Computed values

crystal	space group	case	method	formation enthalpy [eV]
In3Ga4AlAs8	Amm2	neutral Al-on-In antisite (AlIn) (site 3 of 3), 32-atom supercell, elemental reference states	PBEsol	-0.40